O-covered Mo(110) (0.50 ML, threefold sites, 2×1), Mo atom (bonded to 2 O and 2 Cl, and to O and Mo of the surface) of intact adsorbed MoO2Cl2, θ = 0.89 nm⁻²
functional: r2SCAN ΔSCF on r2SCAN+rVV10 geometries
remark: its lab check passed, but had no case like this; partly dissociated, with a bond stretched by over 18%; less sure for a transition metal in a compound
Mo 3d5/2 binding energy (referenced to the Fermi level, calibrated to one measured line): 229.84 eV
Mo 3d5/2 CLS relative to the substrate component: 1.95 eV
Mo 3d5/2 BE shift from the substrate line (initial-state part only): 2.19 eV
final-state (screening) contribution to the Mo 3d5/2 binding energy shift from the substrate line: -0.24 eV